Computed values

Calculations on HNMe2 adsorbed on bare rutile SnO2(110) (non-dissociative adsorption, θ = 0.78 nm⁻²) with HSE06-D3//r²SCAN+rVV10 (remark: depends on the slab's thickness) yield an adsorption energy (negative if bound) of -2.36 eV.
Calculations on *MoO2I → *MoOI + *O on Mo(110) predosed with oxygen to 6.2 atoms nm⁻² (1.12 nm² surface supercell) with harmonic transition-state theory on r²SCAN+rVV10//rev-vdW-DF2 (remark: the same calculation in rev-vdW-DF2 missed its lab check on clean surfaces' barriers; the layer rearranges into a higher form than its reference, and a lower one may exist) yield a log10 of the rate constant of the forward reaction in s⁻¹ at 200 °C of 9.4, a log10 of the rate constant of the forward reaction in s⁻¹ at 300 °C of 10.0, a log10 of the rate constant of the forward reaction in s⁻¹ at 400 °C of 10.4 and a log10 of the reverse reaction rate per site in s⁻¹ at unit coverages and 300 °C of 2.9.